Simulation summary

When a loss peak (mostly the O-H stretch of weakly hydrogen-bonded OH bonded to Si; the higher in wavenumber of 2 such) in the infrared difference spectrum (after less before, reacting groups only, field normal to the surface, 20 cm-1 line width) of the step O-H* + Si(nPr)Cl3 → O-SiCl3* + C3H8 on OH-terminated α-cristobalite SiO₂(101) with 4.9 single Si-OH groups per nm² (cell area 1.6 nm²) is calculated with r2SCAN+rVV10 (remark: such values missed their lab check in r2SCAN+rVV10; the product may have lower forms), the harmonic wavenumber is 3777 cm-1.